Calculated properties

Compound; Symmetry; System; Functional; Result
SrCu2GeS4; P3221; (0001) slab, half a plane of Sr termination above S, from the bulk band edges; DFT-HSE06; electron affinity 1.92 eV
NaLiB2N2H10; P-1; C_N defect, Wyckoff site 2i, x = 0.49, y = 0.22, z = 0.12; DD-RSH-CAM; "transition level above valence band (+1/0) 5.15 eV; transition level below conduction band (+1/0) 3.03 eV; transition level above valence band (0/-1) 5.52 eV; transition level below conduction band (0/-1) 2.66 eV"
BaSr4Au2O8; I4/mmm; substitutional vanadium on the Sr site, under the most favorable growth conditions for the defect; r²SCAN with HSE06 band edges; "formation energy with Fermi level at valence band top (charge +3) 2.62 eV; formation energy with Fermi level at valence band top (charge +2) 3.27 eV; formation energy with Fermi level at valence band top (charge +1) 3.75 eV; formation energy with Fermi level at valence band top (charge 0) 5.54 eV; formation energy with Fermi level at valence band top (charge -2) 11.37 eV; formation energy with Fermi level at valence band top (charge -3) 14.14 eV"
MgSe2; Pnnm; (101) slab, Se termination above Mg, from the bulk band edges; DFT-r2SCAN; electron affinity 4.08 eV